Computed values

harmonic transition-state theory on optB88-vdW//rev-vdW-DF2 predicts that the surface reaction CH3C(O)2CHC(CH2)O(ads) + O(ads) → CH3C(O)2CC(CH2)O(ads) + OH(ads) on Mo(111) (remark: the same calculation in rev-vdW-DF2 missed its lab check on barriers) has a log10 of the forward rate constant in s⁻¹ at 200 °C, per site at unit coverages of -3.9, a log10 of the forward rate constant in s⁻¹ at 300 °C, per site at unit coverages of -0.9, a log10 of the forward rate constant in s⁻¹ at 400 °C, per site at unit coverages of 1.2 and a common logarithm of the rate constant of the back reaction in s⁻¹ per site, at 300 °C and unit coverages of 3.7. r²SCAN predicts that C on Al's site next to Si on Al's site in alpha-Al2O3 (R-3c) (charge +1, C3 symmetry, atom: the defect's C, with 3 O as neighbours) has an on-site IFC along the stiffest principal axis (rest of the lattice fixed) of 41.9 eV/Å², a second-largest eigenvalue of the single-atom Hessian (all other atoms frozen) of 41.6 eV/Å² and a self-force constant along the softest principal axis with the rest of the lattice frozen of 14.9 eV/Å². r²SCAN gives N on S's site next to W on Mo's site in 2H-MoS2 (P63/mmc) (2H polytype, at the measured lattice, charge -1, Cs symmetry, local vibrational mode: the 3rd highest of 4) a harmonic wavenumber shift Δν for ¹⁵N-for-¹⁴N substitution at the defect's nitrogen atom of -17.2 1/cm. HSE gives H interstitial near the interface of SiO2 on Si(001) at +1.5% biaxial strain (d = 1.2 Å from interface 1 into a-SiO2, bonding: 1 Si (q = +1), 1 H (q = -1)) (remark: one site in one model; one charge is only metastable; includes a wider rearrangement of the stack; its rebonding leaves an atom further out short of a bond; the defect moves or rebonds away from this site; not converged with the cell's size; its depth differs with its charge; this method missed its lab check; includes rebonding) a ΔQ = (Σ mi ΔR_i²)^½ between charge states +1 and -1 of 11.9 amu^½ Å. r²SCAN predicts that Tb-doped, O-deficient tetragonal Hf0.5Zr0.5O2 (P42/nmc) with Tb on 18.8% of cation sites and compensating vacancies on 4.69% of O sites (stress-free, Hf13Zr13Tb6O61 SQS supercell, one configuration) (remark: not checked against measurements; the tetragonal cell is distorted, and is tetragonal only on average; nearer to cubic than to tetragonal) has a shortest pseudocubic lattice parameter of 5.149 Å, a pseudocubic lattice parameter bpc, with apc ≤ bpc ≤ cpc of 5.160 Å and a length of the longest pseudocubic cell edge of 5.161 Å. rev-vdW-DF2 gives the CH2CCH2–H bond-breaking step CH2CHCH2* → CH2CCH2* + H* on Ni-terminated δ-Ni2Si(100) (b < a < c) with 1.9 Cl nm⁻² preadsorbed (1.05 nm² surface supercell) a d(C–H) at the transition state for the bond being cleaved of 1.92 Å, a rigid-slab imaginary frequency at the first-order saddle point, given as a positive number of 435 1/cm, a total net Bader charge of the adsorbed species in the TS geometry of -0.59 e and a zero-point energy contribution to the forward activation barrier of -0.20 eV. r²SCAN predicts that Ge_Y–H_i in C-type yttrium(III) oxide (charge +2, C1 symmetry, local vibrational mode: the 3rd highest of 3 found about its light atoms, a bend or wag of H across its bond to O) has a deuterium isotopic shift Δν in the harmonic approximation (D substituted for the defect H) of -235.6 1/cm, a harmonic H/D frequency ratio with the defect's H replaced by D of 1.358 and a harmonic isotopic shift on replacing ¹⁶O with ¹⁸O at a site 0.99 Å from the defect's H of -1.8 1/cm. PBEsol on HSE06 geometries gives Hf on In's site next to Zn on Ga's site in InGaZnO4 (P2/m) (Ga and Zn ordered in rows, charge +1, spin 1/2, on the In site with 6 O at a mean 2.19 Å, about Cs symmetry, nucleus: Zn with 4 O at 1.96 to 1.99 Å, part of the defect, 2.64 Å from the atom with the most spin) (remark: not a gapped ground state in this method) a ⁶⁷Zn quadrupolar coupling constant CQ of 4.51 MHz and a Voronoi spin population of the atom of 0.017 electrons. RPBE//r2SCAN+rVV10 gives the reaction OH(surface) + 1/2 F2(g) → F(surface) + 1/2 O2(g) + 1/2 H2(g) on Si(111)–OH (one OH per topmost Si) after F substitution at 0.9 sites per nm² (surface unit cell of 1.15 nm²) (remark: r2SCAN+rVV10 missed its lab check on metals) an avg. reaction energy, zero to current coverage of -0.71 eV. HSE06 on r2SCAN geometries gives a Ga atom (bonded to 4 O at 1.80 to 1.88 Å) in amorphous In-Ga-Zn oxide (In:Ga:Zn = 1:4:1) (defect-free, quenched sample 3) (remark: such values missed their lab check; a learned potential made the glass) a C_Q (e²qQ/h) of ⁷¹Ga of -13.6 MHz. r2SCAN with a full core hole gives an O atom (of a hydroxyl; neighbours Ga at 1.89 Å (which has 4 O), Zn at 2.10 Å (5 O), Zn at 2.21 Å (4 O); H at 0.977 Å; 0.98 Å from the defect) at interstitial H (charge +1; as a hydroxyl; nearest metals Zn at 2.3 Å, Ga at 2.5 Å, Ga at 2.6 Å, Zn at 2.7 Å and Ga at 3.1 Å) in a-InGaZnO (In:Ga:Zn = 1:3:6) (remark: such values missed their lab check; a learned potential made the glass) an oxygen K-edge absorption threshold shift ΔE relative to the same atom in the absence of the defect of 2.06 eV and an O K-edge absorption centroid shift relative to the same atom without the defect of 0.72 eV. r²SCAN predicts that a near-interface N dangling bond back-bonded to three Ga for SiO2 on polar GaN faces (0.8 Å into the GaN from interface 2, the N face, (000-1), of GaN against SiO2, total charge 0, reaction: N-H + H′2 → N-H′ + HH′) (remark: one path at one site in one model; only H's modes are counted; not checked against measurements) has a vibrational zero-point term in the forward activation barrier for ¹H of -0.028 eV, a zero-point energy of the transition state minus that of the reactant state, with deuterium of -0.020 eV, a ΔZPE of the reverse barrier with hydrogen of -0.032 eV, a ZPE(transition state) − ZPE(final state) for deuterium of -0.023 eV, a zero-point energy of the products minus that of the reactants, with hydrogen of 0.004 eV and a ZPE correction to the reaction energy (D) of 0.003 eV. PBEsol on r2SCAN geometries gives Ga_Ta in Ta5N6 (P63/mcm, no. 193) (energetically preferred site among the inequivalent ones) (remark: not checked against measurements) a heat of solution of gallium (references: bulk Ga and bulk Ta) of 2.15 eV. r²SCAN predicts that a Ga atom (with a share of the trapped electrons; neighbours O at 1.88, 1.91 and 1.93 Å; nearest metal In at 2.63 Å; 2.63 Å from the defect) at interstitial H (charge -1; as a hydroxyl; nearest metals Ga at 2.5 Å, Ga at 2.5 Å, Ga at 2.6 Å, Ga at 2.6 Å and Ga at 2.9 Å) in amorphous indium-gallium oxide (1:5 In:Ga) (remark: a learned potential made the glass; metals trap two of the electrons, and in HSE06 such forms are almost never as stable as charge +1; includes a lasting rearrangement of the glass) has a change in atomic-sphere s occupancy Δns (same atom, with the defect minus without) of 0.14. RPBE//rev-vdW-DF2 predicts that Ru(CO)2 adsorbed on the Ru(0001) surface precovered with 11.8 × 10^14 O atoms/cm² (1.02 nm² surface supercell) (remark: the same calculation in rev-vdW-DF2 missed its lab check on clean surfaces; a ligand is bound by another atom than usual) has a change in adsorbate binding energy from the clean surface (positive = weakened, negative = strengthened) of 0.98 eV. harmonic transition-state theory on RPBE//rev-vdW-DF2 predicts that the NH3* + F* -> NH2* + HF* step on the Si-terminated Mo5Si3(110) slab (remark: a lower minimum lies just before the saddle) has a log10 of the forward rate constant in s⁻¹ at 200 °C, per site at unit coverages of -0.3, a log10 of the forward rate constant in s⁻¹ at 300 °C, per site at unit coverages of 1.9 and a log10 of the forward rate constant in s⁻¹ at 400 °C, per site at unit coverages of 3.3.